Computed values

harmonic transition-state theory on RPBE//rev-vdW-DF2 run on step in which adsorbed N2H4 and adsorbed F react to give adsorbed NH2NH and adsorbed HF on Rh(111) (remark: a lower minimum than the products' lies just after the saddle) finished: log10(k_rev/s⁻¹) at 300 °C, per site at unit coverages = 7.7
harmonic transition-state theory on RPBE//rev-vdW-DF2 run on SiBr2Cl2(ads) → SiBr2Cl(ads) + Cl(ads) on C54-TiSi2(131) (Si/Ti termination, a < b < c) (remark: it probably has a faster way to split) finished: log10(k_rev/s⁻¹) at 300 °C, per site at unit coverages = -9.4, log10 of the reactive sticking probability at 300 °C = -6.0